Computed values

## orthorhombic Be₂H₂PRb [Cmcm]
r²SCAN results
calculated energy band gap: 2.9 eV

## tetragonal Al₂Fe₂Ir₂TaTi [P4̄m2]
r²SCAN results
calculated energy band gap: 0.0 eV

## rhombohedral Np₃Rb₄S₈Sc [R3̄m]
HSE06 results
calculated energy band gap: 1.2 eV

## triclinic C₁₀H₁₆Cu₃N₁₀Zn [P1̄]
HSE06 results
calculated energy band gap: 3.6 eV

## rhombohedral AgCa₃Pt₈ [R3m]
r²SCAN results
calculated energy band gap: 0.0 eV

## orthorhombic Ba₂Sb₂Y [Ibam]
HSE06 results
calculated energy band gap: 0.0 eV

## triclinic C₂₀H₁₈N₄O₄ [P1̄]
HSE06 results
calculated energy band gap: 3.4 eV

## triclinic Cl₄GdK [P1̄]
r2SCAN+rVV10 results
calculated energy band gap: 3.9 eV

## monoclinic InP₂RbSe₇ [C2]
HSE06 results
calculated energy band gap: 2.1 eV

## monoclinic Br₃Cl₃MoRb [Cm]
HSE06 results
calculated energy band gap: 1.2 eV

## tetragonal CsCmS₄ [P4/nbm]
HSE06 results
calculated energy band gap: 2.1 eV

## rhombohedral LiO₆Sr₃Tc [R3̄c]
HSE06 results
calculated energy band gap: 1.6 eV

## monoclinic F₄O₂Zn₂ [C2/m]
HSE06 results
calculated energy band gap: 5.0 eV

## tetragonal AgCs₂F₆Mg [P4/mmm]
HSE06 results
calculated energy band gap: 1.9 eV

## triclinic Mn₃O₂₄P₆Sb₂Ti [P1]
HSE06 results
calculated energy band gap: 2.1 eV

## monoclinic GeMg₃N₄Sr [Cm]
HSE06 results
calculated energy band gap: 2.4 eV

## orthorhombic C₃H₆P₂O₃ [Pmn2₁]
HSE06 results
calculated energy band gap: 6.1 eV

## triclinic F₇PbSb [P1̄]
HSE06 results
calculated energy band gap: 5.5 eV

## Ra2BiFeO6 [Fm-3m]
r2SCAN+U results
calculated energy band gap: 0.2 eV

## orthorhombic Br₅KRb₄ [Immm]
HSE06 results
calculated energy band gap: 5.5 eV

## rhombohedral Na₈O₁₈Si₆Sn [R3̄m]
HSE06 results
calculated energy band gap: 6.0 eV

## hexagonal PdSrTe [P6̄m2]
HSE06 results
calculated energy band gap: 0.0 eV

## SrLa3V4O16 [P-4m2]
HSE06 results
calculated energy band gap: 0.3 eV

## Na4BiNp3S8 [R-3m]
HSE06 results
calculated energy band gap: 1.6 eV

## rhombohedral Ba₃O₉Sc₄ [R3̄]
HSE06 results
calculated energy band gap: 5.1 eV

## trigonal F₆SrZn₂ [P3̄1m]
GW (G₀W₀@r2SCAN) results
calculated energy band gap: 9.2 eV

## monoclinic BiBrCdS₂ [C2/m]
GW (G₀W₀@r2SCAN) results
calculated energy band gap: 2.7 eV

## hexagonal SnTi₅ [P6̄2m]
r²SCAN results
calculated energy band gap: 0.0 eV

## triclinic K₃Nd(C₂O₄)₃·3H₂O [P1̄]
HSE06 results
remark: 4f levels left out
calculated energy band gap: 4.9 eV

## orthorhombic Al₂Si₂Sr₃ [Immm]
r²SCAN results
calculated energy band gap: 0.0 eV

## trigonal Ag₂LuO₄Sc [P3̄m1]
HSE06 results
calculated energy band gap: 3.5 eV

## tetragonal CoCrGeO₆ [P4₂nm]
HSE06 results
calculated energy band gap: 1.0 eV